DFT results

V6PdPt (Pm-3), on the lattice of Ta6PdPt / DFT-r2SCAN / mean distance to the nearest neighbour: 2.623 Å / mean distance from the V site to its 14 nearest neighbours: 3.004 Å
Br₄CdNa₂ (Cmmm), under uniaxial strain of -2.25% in the [001] direction / rSCAN / median energy of the optical transitions: 8.813 eV / energy relative to the unstrained cell: 1.965 meV/atom / uniaxial stress, positive in tension: -0.931 GPa
CrMgRh₂ (P4/mmm) / DFT-HSE06 / elastic constant C13: 101.7 GPa / elastic constant C33: 221.8 GPa / elastic constant C44: 102.3 GPa / largest spin moment on one atom: 3.233 μB / Poisson's ratio (Hill average): 0.277 / longitudinal speed of sound in a polycrystal: 5.420 km/s
CoV₇ (I4/mmm) / MACE-MPA-0 (machine-learned potential) / formation energy: -0.1 eV/atom
AlNi₃Si₂ (P4/mmm), under 2.5 GPa / DFT-PBEsol / density of states within about 0.2 eV of the Fermi level: 0.256 states/eV per atom
AsHf₆Sn₂ (P6̄2m) / DFT-r2SCAN / density of states within about 0.2 eV of the Fermi level: 0.368 states/eV per atom / shear modulus (Hill average): 62.31 GPa / Young's modulus (Hill average): 161.5 GPa / elastic constant C11: 217.5 GPa / elastic constant C12: 81.66 GPa / elastic constant C13: 107.1 GPa
Pt₃RuSi₄Sr₂ (P4̄m2) / DFT-HSE06 / bulk modulus: 125 GPa
Al₂F₈Hf (C2/m) / DFT-HSE06 / volume: 14 Å³/atom